formula  symmetry  theory  remark  highest zone-center phonon frequency [cm-1]
CoCu8  I4/mmm  MEAM (force field)  without LO-TO splitting  230
F5Rb2Ti  Immm  SevenNet-l3i5 (machine-learned potential)  without LO-TO splitting  486
MoTaW2  F-43m  GGA-PBEsol  without LO-TO splitting  231
Cd2Pb2S3Te  Cm  GGA-PBEsol  without LO-TO splitting  228